* bare TiN(100), full inhibitor layer of hexanethiol (bound by HexSH → C6H13S* + ½ H2), 1.78 nm² cell, 5.6 molecules per nm²: RPBE//r2SCAN+rVV10 (remark: r2SCAN+rVV10 missed its lab check on layers' densities and losses) mean reaction energy per molecule 0.16 eV, ΔE_rxn for re-adsorbing the most weakly bound molecule 1.52 eV
* W(110) at a terrace loading of 3.5 F/nm², etch step *WF3 + *F → WF4(g) (the W is an adatom, and takes F from the terrace), A = 1.13 nm² per surface cell: RPBE//r2SCAN+rVV10 (remark: not checked against measurements; a structure isn't fully relaxed) reaction energy including product desorption 3.42 eV, E_des of the gaseous product 3.23 eV
* sp²-bonded a-BN with one extra Sn atom, defect charge 0, energetically preferred site of each cell, arithmetic mean over cells: HSE06 on r2SCAN geometries (remark: not checked against measurements; the glass is a bond-switching model; the guest binds to a flaw of the glass in some cells; an electronic state is unsure; the glass settled further in some cells) solution energy relative to a free Sn atom -2.22 eV
* H–O bond cleavage in adsorbed OH, leaving H* and O*, on Al3Sc(111) with mixed Al/Sc termination: harmonic transition-state theory on rev-vdW-DF2 (remark: this method missed its lab check on barriers) log10 of the forward rate constant in s⁻¹ at 200 °C 4.9, log10 of the forward rate constant in s⁻¹ at 300 °C 6.3, log10 of the forward rate constant in s⁻¹ at 400 °C 7.3, log10 of the reverse rate coefficient in s⁻¹ per surface site at 300 °C, for unit coverages of the reacting species -4.1
* MeOH adsorbed on bare θ-TaN(0001), ending in Ta, adsorbed without dissociation, 1.12/nm²: rev-vdW-DF2 (remark: the same calculation in r2SCAN+rVV10 missed its lab check; the surface is metastable, as it has a lower form; at best metastable, as a reacted form is lower in r2SCAN+rVV10) binding energy to the surface (negative if bound) -0.98 eV
* a-SiO2 with a low mass density, one CO2 molecule, at the limiting constriction of one model cell, a ring with 12 Si and 12 O, centered 2.91 Å from the closest atom of the gas-free glass, tightest contact O–O at 2.93 Å: transition-state theory on r2SCAN+rVV10 (remark: not checked against measurements; the glass is a bond-switching model; may hold only below about 10^4 Pa; one of the path's saddles is unconfirmed, so the barrier may be too low; the top is approximate, as no saddle converged; uncertain by an order of magnitude or more; a real film may be far more permeable) base-10 logarithm of the gas permeability of that cell in mol/(m·s·Pa) at 25 °C in the dilute limit -9.7
* β-Si3N4(0001) covered with NH2 (6.0 nm⁻²) and NH (6.0 nm⁻²), band of the symmetric C-H stretch of CH2 bonded to two C (mixed with the symmetric C-H stretch of CH3 bonded to C; one mode per cell) at the reacting site after the step N-H* + Si(nPr)Cl3 → N-Si(nPr)Cl2* + HCl, A_cell = 1.5 nm²: rev-vdW-DF2 (remark: not checked against measurements; the product may have lower forms) infrared intensity I⊥ (per cell, field perpendicular to the surface plane) 0.2 km/mol
* Sc5Rh2In4 (Pbam), r2SCAN structure, axes c < a < b: GGA-PBEsol ρλ along the a axis at constant λ 30.5 ×10⁻¹⁶ Ω m², resistivity–mean free path product for transport along b, constant-λ approximation 34.9 ×10⁻¹⁶ Ω m², ρλ along the c axis at constant λ 14.4 ×10⁻¹⁶ Ω m², ρλ product (constant mean free path, from the direction-averaged conductivity) 23.0 ×10⁻¹⁶ Ω m²